- Y₂FeIrO₇ (Imma): HSE06 hybrid DFT calculated minimum direct band gap 0.66 eV
- Cs₃Eu₂I₂Br₅ (I4/mmm): HSE06 hybrid DFT calculated minimum direct band gap 3.17 eV, calculated E_g (with SOC) 2.86 eV
- Ac₃Pa₂N₅S₂ (I4/mmm): HSE06 hybrid DFT calculated minimum direct band gap 1.94 eV, calculated E_g (with SOC) 1.42 eV, calculated smallest direct gap including spin–orbit coupling (SOC) 1.42 eV
- ordered ZnSe₀.₇₅S₀.₂₅ (R3m): HSE06 hybrid DFT calculated minimum direct band gap 2.48 eV, calculated E_g (with SOC) 2.34 eV, calculated smallest direct gap including spin–orbit coupling (SOC) 2.34 eV
- Rb2Ca2BiAs (P4mm): r2SCAN+rVV10 calculated minimum direct band gap 1.53 eV, calculated E_g (with SOC) 1.10 eV
- Rb₃ZnB₅O₁₀ (P2₁/c): HSE06 hybrid DFT calculated minimum direct band gap 6.08 eV, calculated E_g (with SOC) 6.04 eV
- AgCuRuO₄ (Imma): r2SCAN+U calculated minimum direct band gap 0.11 eV
- LaCuTeS (R3̄m): HSE06 hybrid DFT calculated minimum direct band gap 1.74 eV, calculated E_g (with SOC) 1.54 eV, calculated smallest direct gap including spin–orbit coupling (SOC) 1.54 eV
- C₁₀H₁₀N₆ (P1̄): HSE06 hybrid DFT calculated minimum direct band gap 5.52 eV, calculated E_g (with SOC) 5.51 eV
- MoOCl3 (P21/c): HSE06 hybrid DFT calculated minimum direct band gap 2.71 eV
- CsFeInF6 (C2): HSE06 hybrid DFT calculated minimum direct band gap 2.97 eV
- Na₂TcF₆ (P3̄m1): HSE06 hybrid DFT calculated minimum direct band gap 4.44 eV
- TlAg₂MoCl₆ (R3̄): HSE06 hybrid DFT calculated minimum direct band gap 3.49 eV
- SrAg2GeF8 (P2/m): HSE06 hybrid DFT calculated minimum direct band gap 3.70 eV, calculated E_g (with SOC) 3.66 eV
- Cs₆AlSb₃ (P2₁/m): HSE06 hybrid DFT calculated minimum direct band gap 1.42 eV, calculated E_g (with SOC) 1.21 eV, calculated smallest direct gap including spin–orbit coupling (SOC) 1.36 eV
- C₁₀H₈Ag₃ClN₂O₄S₂ (C2/c): HSE06 hybrid DFT calculated minimum direct band gap 3.21 eV, calculated E_g (with SOC) 3.11 eV
- AgNiP4O12 (C2/c): HSE06 hybrid DFT calculated minimum direct band gap 2.37 eV
- BiMg₂RhO₆ (R3): HSE06 hybrid DFT calculated minimum direct band gap 1.24 eV, calculated E_g (with SOC) 1.03 eV, calculated smallest direct gap including spin–orbit coupling (SOC) 1.19 eV
- SrEu₂Ti₂O₇ (I4/mmm): HSE06 hybrid DFT calculated minimum direct band gap 0.73 eV
- Ba₂AlSbO₆ (Fm3̄m): r2SCAN meta-GGA calculated minimum direct band gap 2.30 eV, calculated E_g (with SOC) 2.30 eV
- PdGeF₆ (R3̄): HSE06 hybrid DFT calculated minimum direct band gap 4.36 eV
- Li₄Ba₃Si₂N₆ (C2/m): HSE06 hybrid DFT calculated minimum direct band gap 2.71 eV, calculated E_g (with SOC) 2.66 eV
- hexagonal tungsten bronze-type AlF₃: HSE06 hybrid DFT calculated minimum direct band gap 10.26 eV, calculated E_g (with SOC) 10.26 eV [experiment: AlF3 (R-3c): band gap 11.0 eV (approximate value)]
- Ga2Cr4O9 (P-3c1): r2SCAN+U calculated minimum direct band gap 2.83 eV